Computed values

According to the RPA on the spins' coupling (on r²SCAN+U's orbitals), MoF₃ (molybdenum trifluoride) (R3̄c) has a RPA energy difference ΔE = E(AFM) − E(FM) of -28 meV per magnetic atom and a RPA superexchange coupling across one anion of -4.6 meV.
According to the RPA on the spins' coupling (on r²SCAN+U's orbitals), SrMoF₆ (C2/m) (remark: too small to rank the orders) has a RPA energy difference ΔE = E(AFM) − E(FM) of 0.0 meV per magnetic atom.
At the the RPA on the spins' coupling (on r²SCAN+U's orbitals) level, NiTeO3 (Pnma) shows a RPA energy difference ΔE = E(AFM) − E(FM) of -23 meV per magnetic atom.
According to the RPA on the spins' coupling (on r²SCAN+U's orbitals), MnAs₂O₆ (P3̄1m) (remark: too small to rank the orders) has a RPA energy difference ΔE = E(AFM) − E(FM) of -3 meV per magnetic atom.
At the the RPA on the spins' coupling (on r²SCAN+U's orbitals) level, Mn₅O₈ (C2/m) shows a RPA energy difference ΔE = E(AFM) − E(FM) of -30 meV per magnetic atom.
According to the RPA on the spins' coupling (on r²SCAN+U's orbitals), CoC2PO4NH6 (P-1) (remark: too small to rank the orders) has a RPA energy difference ΔE = E(AFM) − E(FM) of -4 meV per magnetic atom.
At the the RPA on the spins' coupling (on r²SCAN+U's orbitals) level, Fe(C4H8O2)Cl2·2H2O (P21/c) (remark: too small to rank the orders) shows a RPA energy difference ΔE = E(AFM) − E(FM) of 0.0 meV per magnetic atom.
At the the RPA on the spins' coupling (on r²SCAN+U's orbitals) level, CuMn2(PO4)2 (P-1) shows a RPA energy difference ΔE = E(AFM) − E(FM) of -11 meV per magnetic atom.
At the the RPA on the spins' coupling (on r²SCAN+U's orbitals) level, MnSnF₄ (P1̄) shows a RPA energy difference ΔE = E(AFM) − E(FM) of -9 meV per magnetic atom and a RPA superexchange coupling across one anion of -2.3 meV.
According to the RPA on the spins' coupling (on r²SCAN+U's orbitals), pyrochlore Lu2V2O7 (Fd-3m) (remark: too small to rank the orders) has a RPA energy difference ΔE = E(AFM) − E(FM) of 4 meV per magnetic atom.
According to the RPA on the spins' coupling (on r²SCAN+U's orbitals), CuC₄H₄O₄·H₂O (Pmn2₁) (remark: too small to rank the orders) has a RPA energy difference ΔE = E(AFM) − E(FM) of 0.0 meV per magnetic atom.
At the the RPA on the spins' coupling (on r²SCAN+U's orbitals) level, La₂Co₂O₃Te₂ (I4/mmm) shows a RPA energy difference ΔE = E(AFM) − E(FM) of -28 meV per magnetic atom.